Simulation summary

Compound & Symmetry & Case & Method & Remark & Formation energy [eV] \\
\hline
rhombohedral Ag2 Mg2 Sn2 Sr1 & R-3m & neutral Sn self-interstitial (Sn_i), 28-atom cell, from the pure elements & r²SCAN & - & 1.48 \\
Sc6Ga2O & Fm-3m & neutral Sc-on-Ga antisite, 36-atom cell, from the pure elements & GGA-PBEsol & - & 2.20 \\
CaZn3F8 & Cm & neutral F vacancy (site 5 of 8), 36-atom cell, from the pure elements & DFT-LDA & doubtful: it includes the strain energy of another functional's geometry & 5.49 \\
tetragonal Bi1 Pd14 Zr1 & P4/mmm & neutral Bi on the Pd site (Bi_Pd) (site 2 of 5), 32-atom cell, from the pure elements & PET-OMAD-S (machine-learned potential) & - & -1.06 \\
tetragonal Ge1 Ni3 Se4 & I-42m & neutral vacant Ni site (Va_Ni) (site 2 of 2), 32-atom cell, from the pure elements & GGA-PBEsol & - & 0.41 \\
monoclinic Bi1 Cs1 O2 & C2/c & neutral vacant Bi site (Va_Bi), 32-atom cell, from the pure elements & r²SCAN & - & 4.48 \\
rhombohedral Ag6 Al1 In1 & R-3 & neutral In on the Al site (In_Al), 32-atom cell, from the pure elements & HSE & doubtful: it includes the strain energy of another functional's geometry & -0.17 \\
Zr4ZnO2 & P21/m & neutral Zn vacancy, 28-atom cell, from the pure elements & r²SCAN & - & 1.46 \\
monoclinic Ag10 In3 Sb2 Sn1 & Pm & neutral vacant In site (Va_In) (next to 12 Ag), 32-atom cell, from the pure elements & GGA-PBEsol & doubtful: a label or description may not fit the structure that was computed & 0.64 \\
tetragonal Nb5 Pd2 & I4/mmm & neutral Pd on the Nb site (Pd_Nb) (next to 9 Nb and 5 Pd), 35-atom cell, Nb-rich & r²SCAN & - & 1.01 \\
trigonal Ba3 O9 Sn1 Ti2 & P-3m1 & neutral vacant O site (Va_O) (next to 2 Ti), 30-atom cell, from the pure elements & SevenNet-l3i5 (machine-learned potential) & - & 5.37 \\
monoclinic Ge6 Si1 Sn1 & Cm & neutral vacant Ge site (Va_Ge) (site 1 of 12), 32-atom cell, from the pure elements & r²SCAN & - & 2.23 \\
Cd6SSe4Te & Cm & neutral Te-on-Se antisite (site 1 of 4), 36-atom cell, from the pure elements & SevenNet-0 (machine-learned potential) & - & 0.40 \\
tetragonal C1 N1 O2 Y4 & I4/mmm & neutral vacant N site (Va_N), 32-atom cell, from the pure elements & GGA-PBEsol & - & 3.89 \\
orthorhombic Ga6 N1 P5 & C222 & neutral Cu at an interstitial site (Cu_i), 24-atom cell, from the pure elements & r²SCAN+D4 & - & 2.11 \\
trigonal Al1 In1 N3 Sc1 & P3m1 & neutral Sc on the In site (Sc_In) (site 1 of 2), 36-atom cell, from the pure elements & DFT-LDA & doubtful: it includes the strain energy of another functional's geometry & -3.66 \\